{"compound": "sodium strontium iridium hydride NaSrIrH6", "space_group": "F-43m", "method": "SevenNet-l3i5 (machine-learned potential)", "minimum optical phonon frequency ω_min at the Γ point (imaginary modes negative) [cm^-1]": 109.2}